First-principles data

We ran r²SCAN on Zr9O2N4 [P-3c1] and found that its average interband ε₂ between 800 and 2500 nm is 27. We ran r²SCAN on Mg2RhAu3 [Pm] and found that its average interband ε₂ between 800 and 2500 nm is 32. We ran r²SCAN on Pt8PdCaSr2 [R-3m] and found that its average interband ε₂ between 800 and 2500 nm is 39. When NiLaAs [P6_3/mmc] is calculated with r²SCAN, the average interband ε₂ between 800 and 2500 nm is 16. When InCoAs [Pmn2_1] is calculated with r²SCAN, the average interband ε₂ between 800 and 2500 nm is 22. We ran r²SCAN on Ca3Cu2Sb3 [Cmcm] and found that its average interband ε₂ between 800 and 2500 nm is 9.3. When BiZrHfP [P-3m1] is calculated with r²SCAN, the average interband ε₂ between 800 and 2500 nm is 35. We ran r²SCAN on Ni9Zr2Y [P4/mmm] and found that its average interband ε₂ between 800 and 2500 nm is 13. When Pt4Pd [Immm] is calculated with r²SCAN, the average interband ε₂ between 800 and 2500 nm is 56. We ran r²SCAN on CuNi3Y2P4 [P-4m2] and found that its average interband ε₂ between 800 and 2500 nm is 31. When PtCo2Nb2 [P4/mbm] is calculated with r²SCAN, the average interband ε₂ between 800 and 2500 nm is 40. When Sc5Ge2Bi2 [Cmce] is calculated with r²SCAN, the average interband ε₂ between 800 and 2500 nm is 21. We ran r²SCAN on AlAu4P10 [R3m] and found that its average interband ε₂ between 800 and 2500 nm is 5.8. When Ag4Au4In [I4/mmm] is calculated with r²SCAN, the average interband ε₂ between 800 and 2500 nm is 35. When GaZnZr4 [P4/mcc] is calculated with r²SCAN, the average interband ε₂ between 800 and 2500 nm is 41. When AlAu6Cu2 [C2/m] is calculated with r²SCAN, the average interband ε₂ between 800 and 2500 nm is 41.